Calculated properties

1. TlDy2InSe4 (space group R-3m, rhombohedral): r2SCAN+rVV10 bulk modulus B0 45 GPa
2. Ni7Pd2B8 (space group C2/m, monoclinic): r²SCAN density ρ 7.92 g/cc, atomisation energy per atom 5.52 eV per atom, density of states at the Fermi level 0.292 per eV per atom
3. BaPd2Sn (space group P6_3/mmc, hexagonal): r²SCAN E_f -0.73 eV per atom
4. (001)-oriented TaPt surface (space group Pmma, orthorhombic): r²SCAN surface energy γ 2.18 J/m^2
5. (110)-oriented CsNO3 surface (space group Pnma, orthorhombic): r2SCAN+rVV10 surface energy γ 0.27 J/m^2
6. V36Au12C25 (space group P31m): r²SCAN density ρ 9.13 g/cc, formation energy ΔEcp relative to the most competing phases 27 meV/atom, atomisation energy per atom 5.99 eV per atom, density of states at the Fermi level 0.60 per eV per atom
7. AlSiP (space group R3m, rhombohedral), magnesium-on-aluminum substitution (Mg_Al): a hydrogen-like model (on r2SCAN's band mass) (remark: a hydrogen-like estimate) depth of the deepest CTL from the closest band edge 0.07 eV, dopant acceptor level above the VBM 0.07 eV
8. MgAlGeN3 (space group P2_1, monoclinic): HSEsol E_f -1.00 eV per atom
9. CuBF4 (space group Pbca, orthorhombic): r2SCAN+rVV10 density ρ 3.72 g/cc, formation energy ΔEcp relative to the most competing phases 85 meV/atom, atomisation energy per atom 4.74 eV per atom
10. (100)-oriented orthorhombic perovskite NdInO3 surface, against: InP: r²SCAN (remark: about 0.5 eV less on a face of like energy; 4f levels left out) semilocal ionization energy 6.20 eV, electron affinity Eea calculated with a semilocal XC functional 2.79 eV
11. Zr9Be8PbSi8Bi (space group P-3m1, trigonal): r²SCAN total magnetic moment per atom 0.00 μ_B/atom
12. B2 ZrOs: r²SCAN E_f -0.62 eV per atom
13. Ti3TaAl8 (space group Imm2, orthorhombic): r2SCAN, from the Fermi surface mean plasma energy ħω_p 3.38 eV
14. LaYI2Cl4 (space group R32, rhombohedral): an estimate of Ce³⁺'s light (r2SCAN+U ΔSCF and a learned potential's force constants) estimated ΔE_Stokes(Ce³⁺) 0.11 eV, estimated FWHM of each of the two Ce³⁺ emission bands at 300 K 125 meV
15. AgCuU2V2O12 (space group P2_1/c, monoclinic): r²SCAN volume per atom 17.0 Å³ per atom
16. Pd13S4 (space group P-42m, tetragonal): r²SCAN volume per atom 17.3 Å³ per atom